Calculated properties

| crystal | case | theory | remark | vertical level above valence band of 4H-SiC (charge -1 to 0) [eV] | relaxation energy after the vertical transition (charge -1 to 0) [eV] | mass-weighted displacement ΔQ between the charge states (0/-1) [amu^½ Å] |
|---|---|---|---|---|---|---|
| interstitial oxygen near the interfaces of SiO2 with the two polar faces of 4H-SiC (model 3) | 0.7 Å into the amorphous SiO2 from interface 1, the Si face, (0001), of 4H-SiC against SiO2, bonded to 1 C + 1 Si at charge +2, bonded to 2 Si at charge -2 | HSE06 | one site in one model; one charge is only metastable; a charge may be bound only by the small cell; this method missed its lab check | 3.34 | 0.25 | 1.0 |